Computed values

SrRhAs in P63/mmc, neutral Sr interstitial, 24-atom cell, from the pure elements | SCAN (remark: doubtful: it includes the strain energy of another functional's geometry) | formation energy 3.06 eV
Ga7P3As3Sb in Cm, neutral As interstitial (As_i), 42-atom supercell, elemental reference states | LDA (remark: doubtful: it includes the strain energy of another functional's geometry) | formation energy 2.58 eV
CdSn7O8 in Pmm2, neutral H in an interstitial position (H_i), 32-atom supercell, elemental reference states | vdW-DF-C09 (remark: doubtful: it includes the strain energy of another functional's geometry) | formation energy -0.10 eV
WMo3Se5Te3 in Pm, neutral Se-on-Te antisite (site 3 of 3), 24-atom cell, from the pure elements | rVV10 | formation energy -0.67 eV
Ba4SrGaAl5 in P-6m2, neutral Ba vacancy (V_Ba) (16-fold site), 44-atom supercell, elemental reference states | SevenNet-0 (machine-learned potential) | formation energy 0.91 eV
Mg5Ag5Zn2 in C2/m, neutral Mg vacancy (V_Mg) (site 2 of 3), 36-atom supercell, elemental reference states | r²SCAN | formation energy 1.00 eV
Cd8SSeTe6 in Cm, neutral Te vacancy (V_Te) (site 5 of 6), 32-atom supercell, elemental reference states | PBEsol | formation energy 2.47 eV
Hf2Nb2CN2 in Imm2, neutral Nb vacancy (V_Nb) (5-fold site), 35-atom supercell, elemental reference states | HSE06 (remark: doubtful: it includes the strain energy of another functional's geometry) | formation energy 4.15 eV